LDA gives a (110)-oriented NaCl-type ScSe surface (d_slab = 9.5 Å) a density of states within about 0.2 eV of the Fermi level of 0.789 states/eV per atom.
HSEsol gives LaIrZn [P-6m2] a density of states within about 0.2 eV of the Fermi level of 0.425 states/eV per atom and a mean Fermi velocity of 4.680 10⁵ m/s.